Calculated properties

Compound  System  Theory  Remark  Result
gallium zinc oxide (amorphous, 5 Ga per 1 Zn)  Ga atom (with a share of the trapped electrons; neighbours O at 1.86, 1.90 and 1.94 Å; nearest metal Ga at 2.48 Å; 3.92 Å from the defect) at interstitial H (charge -1; as a hydroxyl; nearest metals Ga at 2.4 Å, Ga at 2.5 Å, Ga at 2.5 Å, Ga at 2.7 Å and Ga at 2.9 Å)  LAK on r²SCAN geometries  such values missed their lab check; a learned potential made the glass; metals trap two of the electrons; includes a lasting rearrangement of the glass  ⁷¹Ga quadrupole coupling constant (C_Q) -26.3 MHz; electric-field-gradient (EFG) asymmetry η 0.76
amorphous Ga-Zn oxide (Ga:Zn = 2:1)  Ga atom (bonded to 4 O; 3.87 Å from the defect) at interstitial H (charge +1; as a hydroxyl; nearest metals Zn at 2.3 Å, Ga at 2.4 Å, Zn at 2.5 Å, Ga at 2.7 Å and Ga at 3.2 Å)  LAK on r²SCAN geometries  such values missed their lab check; a learned potential made the glass; includes a lasting rearrangement of the glass  ⁷¹Ga quadrupole coupling constant (C_Q) 26.4 MHz
indium gallium oxide (amorphous, 1 In per 5 Ga)  Ga atom (bonded to 4 O; 3.41 Å from the defect) (the lower in coupling of 2 such) at an O vacancy with two H 4.0 and 5.8 Å away (charge +2; as one H on metal and a hydroxyl; the missing O was bonded to 3 Ga; the metals nearest to the vacant site are Ga at 2.1 Å, Ga at 2.2 Å, Ga at 2.6 Å, Ga at 2.8 Å and Ga at 3.0 Å)  HSE06 on r²SCAN geometries  such values missed their lab check; a learned potential made the glass; includes a lasting rearrangement of the glass  ⁷¹Ga quadrupole coupling constant (C_Q) -24.5 MHz